DFT results

When the reaction O-H* + Ru(EtCp)2 → O-Ru(EtCp)* + EtCpH (Ru(EtCp)2 = bis(ethylcyclopentadienyl)ruthenium) at a full inhibitor layer of trimethoxy(propyl)silane (bound by Si(nPr)(OMe)3 + H* → SiC5H13O2* + CH4O; 1.6 per nm²), less one molecule per cell, on OH-terminated amorphous Ta2O5 (4.7 OH nm⁻²) (1.27 nm² supercell) is calculated with r2SCAN+rVV10 (remark: not checked against measurements; from a constrained structure, not a true saddle; one patch of a glass that a learned potential made; the slab has a lower form), the transition-state energy (relative to the separated reactants) is -0.20 eV, the activation barrier (from the adsorbed state) is 0.97 eV and the shift of the transition-state energy by the inhibitor (inhibited less uninhibited surface, each at its best site) is -0.33 eV.
When an isolated pair of neutral Na atoms (lowest electronic state found, the interaction energy over the bare nuclei's repulsion) is calculated with scalar-relativistic r2SCAN (remark: not checked against measurements), the screening function (0.1 Å apart) is 0.525, the screening function (0.125 Å apart) is 0.461, the screening function (0.15 Å apart) is 0.409, the screening function (0.2 Å apart) is 0.330, the screening function (0.25 Å apart) is 0.266 and the screening function (0.3 Å apart) is 0.213.
We ran optB88-vdW//rev-vdW-DF2 on the reaction cyclo[C(CH3)(NCH3)N(CH3)SiH]* → cyclo[C(CH3)(NCH3)N(CH3)Si]* + H* on Ir(111) (remark: the same calculation in rev-vdW-DF2 missed its lab check; a bond is so stretched that an adsorbate may be little more than its pieces) and found that its activation barrier from the adsorbed reactant is 0.51 eV.
When an ordered monolayer of the thiol C11H24S (R-SH → RS* + ½ H2, R = undecyl) on bare Ag(111) substrate (packing density 3.97 molecules/nm², 2 per supercell) is calculated with rev-vdW-DF2 (remark: not checked against measurements; without the metal adatoms that real thiolates bind), the reaction energy per molecule (from the uncoated surface and the gas, negative if favourable) is -1.55 eV and the reaction energy per area (from the uncoated surface and the gas, negative if favourable) is -6.1 eV/nm².
When the attack of OH⁻, accompanied by N(CH3)4⁺, that cleaves the Si–O bond of SiF3-OSi(OH)3 (a molecular model of SiO2) in water (associative reaction path, 1 M etchant as a preformed complex, 3 added explicit waters) is calculated with B3LYP-D4/C-PCM (remark: this method missed its lab check), the Gibbs energy rise at 25 °C (between the two points that set ωB97M-V's barrier) is 73.6 kJ/mol.
When the isolated neutral Kr–Re diatomic system (positive sign corresponds to δ+ on Re, lowest electronic state obtained) is calculated with scalar-relativistic r2SCAN, the dipole moment (1.4 Å apart) is -0.19 D, the dipole moment (1.5 Å apart) is -0.35 D, the dipole moment (1.6 Å apart) is -0.59 D, the dipole moment (1.8 Å apart) is -1.17 D, the dipole moment (2 Å apart) is -3.93 D and the dipole moment (2.2 Å apart) is -3.60 D.
We ran harmonic transition-state theory on RPBE//rev-vdW-DF2 on the cleavage of adsorbed SiH2I2 into adsorbed SiHI2 and one H adatom on the Si-terminated (021) face of TiSi2 in the C49 structure (lattice constants ordered a < c < b) (remark: the surface itself rearranges; it probably has a faster way to split; the saddle is mainly another motion than the bond's breaking; further bonds break past the saddle) and found that its log10 of the backward rate constant in s⁻¹ (300 °C, per site at unit coverages) is 5.5.
We ran r2SCAN-D4/SMD//B3LYP-D4 on aq. HO2⁻ oxidation of Ge(SiH3)(OH)2-SiH3 (Ge-Si bond, cluster model for SiGe) (1 further explicit water, etchant at 1 mol/L, multistep oxidation) (remark: this method missed its lab check; with so few waters the separated reactants lie too high, so the etchant seems too reactive; ωB97M-V's barriers for Ge and SiGe are far above those from measured etch rates) and found that its Gibbs energy barrier at 25 °C (largest rise from the reactants or any minimum reached first) is 20.4 kJ/mol and its log10 of the Eyring rate per bond in s⁻¹ (25 °C, 1 mol/L of etchant) is 9.2.
We ran r²SCAN on a freestanding 0.71-nm-thick (100)-oriented thin film of CoSi2 [Fm-3m] (5 atomic layers, Si-terminated on both sides, ordered Cl adlayer of 7.1 atoms/nm² on the top surface, T = 300 K, transport along [001]) (remark: not checked against measurements) and found that its ballistic conductance per width (Fermi level shifted by -0.2 eV) is 7.59 G₀/nm, its ballistic conductance per width (Fermi level shifted by -0.1 eV) is 7.06 G₀/nm, its ballistic conductance per width (Fermi level shifted by +0.1 eV) is 6.85 G₀/nm and its ballistic conductance per width (Fermi level shifted by +0.2 eV) is 6.94 G₀/nm.
We ran r²SCAN on an interstitial vanadium atom in zincblende SiGe (chemically ordered alloy, total spin moment of 2 μ_B in the +1 charge state and 1 μ_B in the 0 charge state, with the +1 state in a metastable geometry) (remark: the spin is unsure; from an extrapolated curve; such barriers missed their lab check, and real ones can be far lower) and found that its classical capture barrier from the configuration-coordinate curves (electron capture at charge +1) is 0.08 eV and its classical capture barrier from the configuration-coordinate curves (hole capture at charge 0) is 0.84 eV.
We ran r2SCAN molecular dynamics on a knocked-on carbon atom in SiC [F-43m] (PKA bonded to 4 Si, 184-atom supercell, 0 K, recoil along [0.75 0.4 1], 54° from the direction to a bonded neighbor, impact parameter 1.0 Å relative to the C atom 2.9 Å ahead) (remark: not checked against measurements) and found that its energy stored in the relaxed damage (after a recoil of 29.7 eV) is 11.64 eV.
We ran r2SCAN + dilute-defect thermodynamics on YSi [Cmcm] (0.2 at.% Si-rich) (remark: this method missed its lab check on diffusion in compounds; a lower path may exist) and found that its effective activation energy at 300 °C of diffusion by the Si vacancy, formation plus migration (along a) is 7.64 eV, its effective activation energy at 300 °C of diffusion by the Si antisite-vacancy pair, formation plus migration (along a) is 2.00 eV, its effective activation energy at 300 °C of diffusion by the divacancy, formation plus migration (along a) is 5.47 eV and its effective activation energy at 300 °C of diffusion by the Si interstitial, formation plus migration (along a) is 3.03 eV.
We ran transition-state theory on r2SCAN+rVV10 on the reaction O-H* + (O)2MoCl3* → (O)3MoCl2* + HCl (later ligand exchange; following O-H* + MoCl5 → O-MoCl4* + HCl and then O-H* + O-MoCl4* → (O)2MoCl3* + HCl; the grafted Mo is bonded to two O and one OH of the surface) on OH-terminated α-Al2O3(0001) with a bridging-OH coverage of 15.3 per nm² (1.37 nm² surface cell) (remark: this method missed its lab check on barriers; a higher saddle may lie on the way; the products lie above the transition state) and found that its log10 of the rate constant of crossing the barrier in s⁻¹ (from an intermediate, 100 °C) is 4.1, its log10 of the rate constant of crossing the barrier in s⁻¹ (from an intermediate, 200 °C) is 6.1, its log10 of the rate constant of crossing the barrier in s⁻¹ (from an intermediate, 300 °C) is 7.4 and its log10 of the rate constant of crossing the barrier in s⁻¹ (from an intermediate, 400 °C) is 8.3.
We ran r2SCAN+rVV10 on cubic rocksalt (B1) Al0.83Sc0.17N with 16.7% lutetium substitution on the cation sublattice (zero stress, one Al32Sc8Lu8N48 special quasirandom structure (SQS)) (remark: not checked against measurements) and found that its lattice constant a is 4.269 Å.
We ran binary-encounter-Bethe (BEB) theory on Hartree-Fock orbitals with an ωB97M-V threshold on gaseous AlCl2(NHtBu) (name: (tert-butylamido)dichloroaluminium) (remark: not checked against measurements) and found that its electron-impact ionization rate coefficient (Maxwellian electrons, kT = 2 eV) is 3.4e-16 m³/s, its electron-impact ionization rate coefficient (Maxwellian electrons, kT = 3 eV) is 3.2e-15 m³/s, its electron-impact ionization rate coefficient (Maxwellian electrons, kT = 5 eV) is 2.4e-14 m³/s and its electron-impact ionization rate coefficient (Maxwellian electrons, kT = 10 eV) is 1.4e-13 m³/s.
When the step Mo(CH2CHCH2)* + H* ⟶ CH3CHCH2* + Mo* on the Mo(321) slab is calculated with rev-vdW-DF2 (remark: this method puts whole depositions too far uphill), the reaction energy (each species adsorbed separately) is 0.78 eV.
When gaseous ZrCl4(NCMe)⁺ (doublet, cation of: (acetonitrile)tetrachlorozirconium) is calculated with ωB97X-D3(BJ), the shortest Zr-Cl distance (center to ligand) is 2.278 Å, the longest Zr-Cl distance (center to ligand) is 2.469 Å, the Zr-N distance is 2.247 Å, the smallest Cl-Zr-Cl angle is 63 degrees, the largest Cl-Zr-Cl angle is 124 degrees and the smallest Cl-Zr-N angle is 83 degrees.
We ran HISS + transition-state theory with a kT/h prefactor on a Ge dangling bond (backed by two Ge and one O) near the interface of Al2O3 on Ge(001) (0.3 Å into the Ge from interface 2, the lower (001) face of Ge against Al2O3, total charge +1, reaction: among the atoms of Ge-H + H in a bond of the channel, a step that breaks Ge-H, Ge-H, Ge-H and O-Al and forms Ge-H, Ge-Ge and O-H) (remark: one path at one site in one model; a more direct path may be much lower; not checked against measurements) and found that its log10 of the zero-point-corrected forward rate per second (at 125 °C) is 7.5, its log10 of the zero-point-corrected forward rate per second (at 400 °C) is 9.9, its log10 of the zero-point-corrected reverse rate per second (at 125 °C) is -21.2 and its log10 of the zero-point-corrected reverse rate per second (at 400 °C) is -7.0.
We ran PBE0-D3(BJ)/SMD//B3LYP-D4 on Ge–O bond cleavage in Ge(OH)3-OSi(OH)3 (a cluster model of SiGe oxide) by HF and H3O⁺ in aqueous solution (associative mechanism, not the lowest pathway located, 3 additional explicit waters, preformed etchant complex at 1 mol/L) (remark: this method missed its lab check) and found that its Gibbs energy barrier at 25 °C (largest rise from the reactants or any minimum reached first) is 35.4 kJ/mol.
When HfO2:(Al,F) in the polar Pca2₁ phase, 6.25% cation-site Al and 3.12% anion-site F (no applied stress, one quasirandom Hf30Al2O62F2 supercell, single-domain homogeneous reversal by way of the T phase (P4_2/nmc)) is calculated with GGA-PBEsol (remark: the same calculation in r2SCAN+rVV10 missed its lab check; the tetragonal structure is distorted; real films switch at far lower fields), the intrinsic coercive field from the path's steepest slope (forward) is 15.4 MV/cm and the intrinsic coercive field from the path's steepest slope (backward) is 16.4 MV/cm.
We ran r2SCAN+rVV10 on Ruddlesden-Popper Ba2ZrO4 ((001) film at 0% biaxial strain, space group I4/mmm) (remark: not checked against measurements; functionals give different space groups) and found that its share of O in the valence band edge is 0.93, its share of Ba in the valence band edge is 0.05, its share of Zr in the conduction band edge is 0.90 and its share of Ba in the conduction band edge is 0.07.
When the gas-phase dissociative ionization e⁻ + WO2(OMe)2 → WO(OMe)2⁺ + O + 2 e⁻ is calculated with ωB97M-V//ωB97X-D3(BJ) (remark: not checked against measurements), the thermochemical threshold energy at 0 K is 14.09 eV.
When an O atom (in C5CrO5; bonded to C, and to Si of the surface) of reacted Cr(CO)6 (split into C5CrO5 (on Ni and Si) and CO (on Ni)) on bare NiSi(010), in the setting Pnma, whose b is the shortest axis (coverage 0.89 per nm²) is calculated with r2SCAN ΔSCF on r2SCAN+rVV10 geometries (remark: its lab check passed, but had no case like this; the thin slab distorts; the surface is metastable, as it has a lower form; other products may be lower), the core-level O 1s binding energy (from the Fermi level, calibrated to one measured line) is 533.27 eV.
We ran r2SCAN+rVV10 on the reaction GeH3* → GeH2* + H* (decomposition of an adsorbed fragment; the group's H moves to a surface Si atom that is three or more bonds from its site, and its Ge atom bonds to a surface P atom that is two bonds from its site) at the two atoms of one dimer (Si-GeH3 and Si-H) on otherwise clean Si(001)-2×1, with one P atom in the nearest like top site that isn't bonded to the site (2.36 nm² cell) (remark: not checked against measurements; a bare dimer is flat rather than buckled in some state) and found that its reaction energy is -0.21 eV and its reaction energy (to the product, at the best site found) is -1.04 eV.